First-principles data

crystal & space group & case & theory & remark & result \\
\hline
orthorhombic HfZr$_{2}$N$_{4}$ & No. 62 & - & DFT (r2SCAN) & - & density 8.47 g/cm3; decomposition energy ΔE$_{d}$ (compound minus competing phases) 50 meV/atom; atomisation energy per atom 7.05 eV atom⁻¹ \\
(230) orthorhombic Zr$_{5}$Rh$_{2}$In$_{4}$ surface & No. 55 & - & DFT (r2SCAN) & - & surface formation energy 1.71 J m-2 \\
(210) orthorhombic CaSmGa surface & No. 62 & - & DFT (r2SCAN) & - & ΔE$_{ads}$ of undissociated NH$_{3}$ at the r²SCAN level -0.88 eV \\
cubic K$_{3}$AsSe$_{3}$ & No. 198 & - & G0W0@r2SCAN & - & calculated G₀W₀ gap 3.96 eV \\
(010) orthorhombic Eu$_{3}$Pb$_{7}$ surface & No. 65 & - & DFT (r2SCAN) & on (010), N next to Eu, H to Eu and Pb & dissociation barrier of adsorbed NH$_{3}$ (r2SCAN) 1.54 eV; r2SCAN activation energy for NH$_{3}$ dissociation from the gas phase 0.79 eV; r²SCAN co-adsorption energy of adjacent NH$_{3}$ fragments 0.08 eV; E$_{TS}$ for NH$_{3}$ dissociation in r2SCAN 0.79 eV \\
Sc3Sb2 & P4/nmm & - & r2SCAN+rVV10 & - & modulus of rigidity 43 GPa; elastic modulus (E) 107 GPa \\
monoclinic Cu$_{2}$ZnSnTe$_{2}$Se$_{2}$ & No. 5 & neutral vacancy on the Se sublattice & r2SCAN+rVV10 & - & net magnetic moment of the vacancy supercell relative to the pristine supercell 0.00 μB \\
orthorhombic CaMo$_{2}$O$_{4}$ & No. 62 & - & r2SCAN+U & - & maximum atomic magnetic moment μ$_{max}$ 1.67 μB; μ$_{0M}$ 0.00 T; FM stabilisation energy against the most favourable competing order -120 meV per magnetic atom \\
hexagonal Ca$_{3}$GaN$_{3}$ & No. 176 & - & r2SCAN+rVV10 & - & elongation of the equilibrium crystal shape 1; flatness of the crystal's equilibrium form 1.43; fraction of the Wulff shape covered by the predominant {hkl} family 35 %; mean surface energy of the equilibrium morphology 1.13 J m-2; energy of formation of a 5 nm nanocrystal -0.866 eV atom⁻¹; sphericity of the Wulff shape 0.90 \\
(210) orthorhombic MoRuP surface & No. 62 & - & DFT (r2SCAN) & - & surface formation energy 2.10 J m-2 \\
orthorhombic ordered CdTe$_{0.25}$Se$_{0.75}$ & No. 25 & - & r2SCAN+rVV10 & - & electron effective mass in the lightest direction 0.10 mₑ; m*$_{e}$ along the heaviest axis 0.10 mₑ; interband spacing to the next-higher band at the electron band edge 2.14 eV; smallest splitting between the lowest and next conduction bands near the conduction band minimum 2.05 eV; splitting between the spin-up and spin-down conduction band minima 0.00 eV; lowest hole effective mass in any crystal direction 0.20 mₑ \\
(10-11) hexagonal NbAl$_{2}$ surface & No. 194 & - & DFT (r2SCAN) & - & work function Φ 4.24 eV \\